Calculated properties

With DFT-PBEsol, we obtain for Sn3Si3P8 (P-6) (at 1.5 GPa) a ΔV/V0 of -2.606 %.

Calculations on WSbI (P-6m2) (at 1.5 GPa) with rev-vdW-DF2 yield a ΔV/V0 of -2.788 %.

Calculations on sellaite (MgF2) (at p = 5 GPa) with DFT (r2SCAN) yield a ΔV/V0 of -4.072 %.

Calculations on rhombohedral AlBNAs (R3m) (at p = 0.5 GPa) with r2SCAN+rVV10 yield a ΔV/V0 of -0.671 %.

Calculations on trigonal ordered Sc0.5Al0.5N (P3m1) (at p = 4 GPa) with DFT-PBE yield a ΔV/V0 of -2.434 %.

Calculations on hexagonal molybdenum rhenium sulfide MoReS4 (P-6m2) (at p = 1 GPa) with rev-vdW-DF2 yield a ΔV/V0 of -2.338 %.

Calculations on hexagonal ReSSe (P6_3mc) (at p = 4 GPa) with rev-vdW-DF2 yield a ΔV/V0 of -6.381 %.

Calculations on tetragonal sodium scandium hafnium oxide NaScHf2O6 (I-42m) (at p = 16 GPa) with DFT-PBE yield a ΔV/V0 of -7.769 %.

Calculations on hexagonal NbPI (P-6m2) (at p = 0.5 GPa) with rev-vdW-DF2 yield a ΔV/V0 of -1.487 %.

With DFT (r2SCAN), we obtain for trigonal cadmium mercury zinc oxide CdHg3Zn2O6 (P3m1) (at p = 6 GPa) a ΔV/V0 of -5.606 %.

With DFT-PBEsol, we obtain for rhombohedral Zr2NO (R-3m) (at p = 2.5 GPa) a ΔV/V0 of -1.063 %.

Calculations on tetragonal KTlTeCl6 (P4_2/mmc) (at p = 1.5 GPa) with DFT (LDA) yield a ΔV/V0 of -4.851 %.

With DFT-PBEsol, we obtain for tetragonal calcium molybdenum iron silicide Ca2MoFeSi2 (P-4m2) (at p = 6 GPa) a ΔV/V0 of -7.472 %.

With DFT-PBE, we obtain for tetragonal GeSb2Te4 (I-4m2) (at p = 2 GPa) a ΔV/V0 of -4.451 %.

With DFT-PBEsol, we obtain for AgAu4Pd (P-6m2) (at 9 GPa) a ΔV/V0 of -4.797 %.

Calculations on TiZr3O8 (I4/mmm) (at 2 GPa) with DFT (r2SCAN) yield a ΔV/V0 of -0.759 %.

With PBE+D3(BJ), we obtain for 1T-TaS2 (P-3m1) (at 2 GPa) a ΔV/V0 of -3.661 %.

Calculations on T′-La2PdO4 (I4/mmm) (at p = 2 GPa) with DFT (r2SCAN) yield a ΔV/V0 of -1.435 %.

With DFT-PBE, we obtain for hexagonal tantalum niobium carbide Ta5NbC6 (P-6) (at p = 1.5 GPa) a ΔV/V0 of -0.608 %.

Calculations on Sr3HfTi2O9 (P4/mmm) (at 16 GPa) with DFT-PBE yield a ΔV/V0 of -7.840 %.

With DFT-PBE, we obtain for FePtSb (P-62m) (at 2 GPa) a ΔV/V0 of -1.657 %.

Calculations on tetragonal HfZr2GeO8 (P-4m2) (at p = 4 GPa) with DFT-PBEsol yield a ΔV/V0 of -2.099 %.

With DFT-PBEsol, we obtain for rhombohedral CoNi2Cu2 intermetallic (R3m) (at p = 15 GPa) a ΔV/V0 of -6.103 %.

With DFT-PBEsol, we obtain for tetragonal barium iron phosphide BaFe2P2 (I4/mmm) (at p = 10 GPa) a ΔV/V0 of -8.373 %.